First-principles data

crystal	space group	method	α_direct at λ = 589 nm [per μm]	ideal solar cell efficiency for a 0.5 μm thick absorber with direct absorption only [%]
Fr2NaEuCl6	Fm-3m	r2SCAN+rVV10 shifted to the HSE06 gap	0.00	10.3